Computed values

compound & system & functional & remark & C_Q (e²qQ/h) of ¹¹⁵In [MHz] & electric field gradient asymmetry parameter \\
\hline
amorphous InGaZnO$_{4}$ with a low mass density of 4.75 g cm⁻³ & In atom (bonded to 5 O; 3.89 Å from the defect) at an O vacancy (charge 0; the missing O was bonded to 2 In and 1 Ga; nearest metals In at 1.7 Å, Ga at 1.7 Å, In at 1.8 Å, Zn at 3.4 Å and In at 3.8 Å) & r2SCAN & such values missed their lab check, which had only other elements; a learned potential made the glass & -140 & 0.88 \\